First-principles data

Formula & Symmetry & System & Theory & Unit-cell parameter a [Å] & c [Å] & Doped-site bond distance d_avg, averaged over the 4 nearest neighbours [Å] & Relative change in mean atomic volume [%] \\
\hline
chalcopyrite CuGaS2 & I-42d & Si substituting for Ga, 1 in 8 & PBEsol & 5.312 & 10.56 & 2.286 & 0.198 \\